Simulation summary

With r²SCAN+rVV10, we obtain for cubic sodium monosulfide a static dielectric constant κ of 6.0. Experimentally, it has a static permittivity of 5.

With r²SCAN, we obtain for Li₈Ca₃ZnF₁₆ (P4/nmm) a mass density of 3.14 g/cc, an energy above the convex hull of competing phases of 31 meV atom⁻¹ and a cohesive energy (E_coh) of 4.65 eV atom⁻¹.

Calculations on Y₃Tc₂Si₃ (Cmcm) with r²SCAN yield a mass density of 5.77 g/cc, an energy above the convex hull of competing phases of 13 meV atom⁻¹, a cohesive energy (E_coh) of 5.61 eV atom⁻¹ and a total DOS at the Fermi energy of 0.73 per eV per atom.

With r²SCAN+rVV10, we obtain for BiPaO₄ (R3̄m) a mass density of 10.19 g/cc, an energy above the convex hull of competing phases of -73 meV atom⁻¹ and a cohesive energy (E_coh) of 6.33 eV atom⁻¹.

With HSE06, we obtain for PbZrO3 (Amm2) a calculated band gap of 3.69 eV.

With r²SCAN+rVV10, we obtain for beryllium diazide (P4₂/m) a min. optical phonon freq. of 108 1/cm, a highest zone-centre vibrational frequency including the LO shift of 2310 1/cm, a total bandwidth of hyperbolic dispersion of 275 1/cm and an ω_min of the polar optical modes of 678 1/cm.

With r²SCAN, we obtain for YSiH (Cmcm) a ρ_ph(300 K) along the best-conducting direction (r2SCAN) of 11.70 μΩ·cm, a resistivity ratio of the least conductive to the most conductive direction at the r2SCAN level of 2.52, an electrical resistivity due to phonon scattering at 77 K, calculated with Ziman's formula and the r2SCAN functional of 2.23 μΩ·cm, a temperature coefficient of the phonon-limited resistivity at room temperature in r2SCAN of 0.434 % per K, a r2SCAN Drude scattering time τ at room temperature of 21.9 fs and a ħω_p (r²SCAN) of 3.48 eV.

With r²SCAN, we obtain for Li₂BeSi (P6₃/mmc) a total magnetic moment per atom of 0.00 μ_B/atom.

With r²SCAN, we obtain for RaPb₂Cl₆ (Immm) an ε_inf of 3.73.

Calculations on PbGeSe₂ (R3̄m) with r²SCAN+rVV10 yield a ΔE_f of -0.39 eV atom⁻¹.

Calculations on NbRhGe (Pnma) with r²SCAN yield a transport spin polarisation P_t (negative for minority spin) of 0.0 %, a minimum plasma frequency over all directions of 1.45 eV, a largest plasma energy ħω_p along any direction of 1.78 eV, a resistivity–mean free path product of 55.9 10⁻¹⁶ Ω m², a minimum ρλ over the transport axes of 47.9 10⁻¹⁶ Ω m² and a (ρλ)_max (worst axis) of 67.4 10⁻¹⁶ Ω m².

Calculations on RbH₂I₂Br (Imm2) with r²SCAN+rVV10 yield a volume of 32.4 Å3/atom.